crystal & symmetry & functional & result \\
\hline
LaRh2B2C & I4/mmm & r²SCAN & resistivity times mean free path along worst axis 20.9 ×10⁻¹⁶ Ω m² \\
V6MnGa & Amm2 & r²SCAN & resistivity times mean free path along worst axis 15.5 ×10⁻¹⁶ Ω m²; spin polarisation of current 22 % \\
TiCo4Al5 & P4/mmm & r²SCAN & resistivity times mean free path along worst axis 20.2 ×10⁻¹⁶ Ω m² \\
La5Y2In & Fmm2 & r²SCAN & resistivity times mean free path along worst axis 35.3 ×10⁻¹⁶ Ω m² \\
In7Ga5 & Pmm2 & r²SCAN & resistivity times mean free path along worst axis 10.4 ×10⁻¹⁶ Ω m² \\
HfNiIrZn & I-4m2 & r²SCAN & resistivity times mean free path along worst axis 46.8 ×10⁻¹⁶ Ω m² \\
YRh2P2 & P4/nmm & r²SCAN & resistivity times mean free path along worst axis 26.7 ×10⁻¹⁶ Ω m² \\
AgAu3Si & Amm2 & r²SCAN & resistivity times mean free path along worst axis 30.1 ×10⁻¹⁶ Ω m² \\
Y6PtCu5 & Cmmm & r²SCAN & resistivity times mean free path along worst axis 14.9 ×10⁻¹⁶ Ω m² \\
Co4NiIr3 & C2/m & r²SCAN & resistivity times mean free path along worst axis 10.6 ×10⁻¹⁶ Ω m²; spin polarisation of current 27 % \\
Mg3NiPd12 & P4/mmm & r²SCAN & resistivity times mean free path along worst axis 11.4 ×10⁻¹⁶ Ω m²; spin polarisation of current 23 % \\
ScRuCuAl & Pmmm & r²SCAN & resistivity times mean free path along worst axis 13.2 ×10⁻¹⁶ Ω m² \\